{"compound": "polar o-phase (Pca21) ZrO2 (111) film with 5 layers of metal ions and vacuum on both sides", "system": "polar axis along c, under +1.5% biaxial strain, 1 OH⁻ adsorbed on the positive surface and 1 H⁺ on the negative surface per 47 Å² cell", "method": "r2SCAN+rVV10", "remark": "not checked against measurements", "d_1,2 (cation layers numbered from the P+ surface) [Å]": 2.946, "d_2,3 (cation layers numbered from the P+ surface) [Å]": 2.921, "d_3,4 (cation layers numbered from the P+ surface) [Å]": 2.932, "d_4,5 (cation layers numbered from the P+ surface) [Å]": 2.917}
{"compound": "polar o-phase (Pca21) HfO2 (001) film with 6 layers of metal ions and vacuum on both sides", "system": "polarization along c, per 26 Å² cell: 3 H2O on each side, 1 H⁺ removed from the positive side and added to the negative side", "method": "r2SCAN+rVV10", "remark": "not checked against measurements", "d_1,2 (cation layers numbered from the P+ surface) [Å]": 2.514, "d_2,3 (cation layers numbered from the P+ surface) [Å]": 2.506, "d_3,4 (cation layers numbered from the P+ surface) [Å]": 2.514, "d_4,5 (cation layers numbered from the P+ surface) [Å]": 2.520, "d_5,6 (cation layers numbered from the P+ surface) [Å]": 2.500}